Simulation summary

Within PBEsol on HSE06 geometries, the Cr(La) defect in hexagonal La2O3 (charge 0, spin 3/2, about Cs symmetry, nucleus: La with 7 O at 2.37 to 2.77 Å, 3.89 Å from the atom with the most spin, mean of 2 alike) (remark: hardly checked against measurements for such a metal; the isotropic part lacks core polarization) is found to have a ¹³⁹La Fermi contact hyperfine coupling of -2.02 MHz and an anisotropic ¹³⁹La hyperfine coupling constant b (A∥ = a + 2b) of 0.32 MHz.